Simulation summary

monoclinic Ca₃Ni₂Sn₄(010) in C2/m, thickness t = 6.8 Å; r2SCAN meta-GGA; workfunction 3.8 eV
monoclinic Au₄Ag₂Cd₂Sn in C2/m; DFT (PBEsol); heat of formation -0.1 eV/atom
trigonal BaVAsO₆ in P312; DFT (PBEsol); calculated largest gap near EF 1.412 eV; calculated gap between the highest occupied and lowest unoccupied levels 1.412 eV
orthorhombic AgAuSn₂ in Pnnm; rMS-RPBEl; electronic DOS in a window of about ±0.4 eV centered on the Fermi energy 0.344 states/eV per atom
Ta4SeS7 in R3m; SCAN+rVV10; heat of formation -1.1 eV/atom
Sr4S3 in R-3m, (10-11) surface, 7.3 Å film; MS0 (remark: doubtful: it includes the strain energy of another functional's geometry); surface energy σ 0.9 J/m²
tetragonal Mg₃Pt₁₂Bi in P4/mmm, silver on the platinum site (site 3 of 5), on 1 of 24 sublattice sites; r2SCAN meta-GGA; energy of substitution 0.6 eV
tetragonal Ba₅AgZn₄ in P4/mmm; PET-OMat-S (machine-learned potential); elastic tensor component C44 14.66 GPa; Poisson's ratio (Hill) 0.231; vL (polycrystal) 2.810 km/s; aggregate shear-wave velocity VS 1.661 km/s; Debye temperature from elastic constants 167.3 K
alpha-La₂W₂O₉, hafnium on the tungsten site (5-fold site), on 1 of 4 sublattice sites; r²SCAN+D3(BJ); net spin magnetization integrated over the cell 2 μB; largest local spin magnetic moment μ_spin 0.669 μB
Ru7IrSi8 in Fmmm, neutral Ir-on-Si antisite (next to 8 Ru), 32-atom cell, from the pure elements; DFT (PBEsol); defect formation enthalpy ΔHf 3.0 eV
orthorhombic SrCu₂GeSe₄ in Ama2, bismuth on the germanium site, on 1 of 4 sublattice sites; DFT (PBEsol); energy of substitution 1.0 eV
rock-salt ScN in Fm-3m, neutral Sc vacancy, 32-atom cell; r2SCAN meta-GGA (remark: doubtful: a missing or small moment may come from starting with too little spin, or none); electronic DOS in a window of about ±0.4 eV centered on the Fermi energy 0.255 states/eV per atom